Computed values

r2SCAN linear response run on MgVO2 (space group Fd-3m, no. 227) finished: Curie-Weiss temperature from linear response = -1513 K